Compound & Space group & System & Theory & Remark & CBM depth below vacuum [eV] \\
\hline
RuAsSe & P21/c, no. 14 & (010) surface, 9.1 Å thick film & HSE06 & - & 4.48 \\
Ga5N2P2As & Imm2, no. 44 & (100) surface, 7.3 Å thick film & HISS & - & 3.73 \\
TaWReS6 & Cm, no. 8 & sheet, 2 ML & HSE06+D3(BJ) & doubtful & 4.31 \\
GeS & - & sheet & HSE06 & doubtful & 3.81 \\
Zr3S2Se4 & - & neutral Zr vacancy (next to 4 S and 2 Se) in a sheet, 27-atom cell & HSE06 & doubtful & 4.55 \\
Na3Tl2Br5 & C2/m & (100) surface, 6.3 Å film & r2SCAN & - & 2.80 \\
Bi2SSe2 & R3m, no. 160 & sheet, 2 ML & rVV10 & doubtful & 5.90 \\
YScIn2N4 & P4mm, no. 99 & (110) surface, 11.7 Å thick film & LDA & - & 3.49 \\
Sn5S6 & C2/m, no. 12 & (110) surface, 11.8 Å thick film & PBEsol & doubtful: the cells may differ in a second way, such as a distortion that only some of them made, so their differences needn't come from the stated change & 4.51 \\
LiBa2AgP2 & P-6m2 & (11-20) surface, 8.9 Å film & N12 & - & 2.01 \\
Ca2SnSe4 & Pbam, no. 55 & (010) surface, 17.5 Å thick film & LDA & - & 4.95 \\
HgSe & Pmn21 & (100) surface, 15.8 Å film & r2SCAN & - & 4.80 \\
SrLaAgSTe2 & Cmcm, no. 63 & (010) surface, 7.2 Å thick film & HSE06 & - & 2.69 \\
Li2SeI6 & R-3, no. 148 & sheet, 3 ML & PBEsol+D3(BJ) & - & 4.49 \\
TaTe4I & P-1, no. 2 & sheet, number of layers: 1 & TASK & - & 4.32 \\
KInSbH & R3m, no. 160 & (11-20) surface, 13.6 Å thick film & r²SCAN+D3(BJ) & - & 2.67 \\